Computed values

2H-MoS2 (space group P63/mmc) with Os replacing 4.17% of the Mo atoms (7.7×10²⁰ cm⁻³), bulk layered crystal, periodic array of neutral dopants, at the undoped r2SCAN+rVV10 lattice, site symmetry mm2, no spin-orbit coupling by TASK on r²SCAN+rVV10 geometries (remark: not checked against measurements; other states lie between the host-like edges; the band edge that is followed isn't the host's outermost in this method) => computed change in the band gap on doping (between the host-like band edges) 0.089 eV
AlSb (F-43m) at a substitutional Si doping level of 5.4×10²⁰ cm⁻³ (Sb-site dopant fraction x = 3.12%), periodic array of neutral dopants, at the undoped r2SCAN+rVV10 lattice, no spin-orbit coupling by TASK on r²SCAN geometries (remark: the same calculation in HSE06 missed its lab check) => computed change in the band gap on doping (between the host-like band edges) -0.038 eV
2H-WS2 (space group P63/mmc) with Cl replacing 2.08% of the S atoms (7.7×10²⁰ cm⁻³), bulk layered crystal, periodic array of neutral dopants, at the undoped r2SCAN+rVV10 lattice, site symmetry 3m, no spin-orbit coupling by LAK on r²SCAN+rVV10 geometries (remark: the same calculation in HSE06 missed its lab check; another form is close in energy, and other methods may prefer it; its carriers are neither clearly free nor bound) => computed change in the band gap on doping (between the host-like band edges) -0.042 eV
BAs (F-43m) at a substitutional Ge doping level of 5.7×10²⁰ cm⁻³ (As-site dopant fraction x = 1.56%), periodic array of neutral dopants, at the undoped r2SCAN lattice, no spin-orbit coupling by DFT (r2SCAN) (remark: the same calculation in HSE06 missed its lab check) => computed change in the band gap on doping (between the host-like band edges) -0.052 eV
AlP (F-43m) with Zn on 6.25% of the Al sites (1.5×10²¹ cm⁻³), periodic array of neutral dopants, at the undoped r2SCAN lattice, no spin-orbit coupling by DFT (r2SCAN) (remark: the same calculation in HSE06 missed its lab check) => computed change in the band gap on doping (between the host-like band edges) -0.057 eV
2H-MoTe2 (space group P63/mmc) with Tc replacing 4.17% of the Mo atoms (5.4×10²⁰ cm⁻³), bulk layered crystal, periodic array of neutral dopants, at the undoped r2SCAN+rVV10 lattice, site symmetry mm2, no spin-orbit coupling by LAK on r²SCAN+rVV10 geometries (remark: not checked against measurements; another form is close in energy, and other methods may prefer it; other states lie between the host-like edges) => computed change in the band gap on doping (between the host-like band edges) 0.003 eV
heavily beryllium-doped GaSb (F-43m, 1.1×10²¹ dopant atoms/cm³ on 6.25% of the gallium sites), periodic array of neutral dopants, at the undoped r2SCAN+rVV10 lattice, no spin-orbit coupling by DFT (r2SCAN) (remark: the same calculation in HSE06 missed its lab check) => computed change in the band gap on doping (between the host-like band edges) 0.085 eV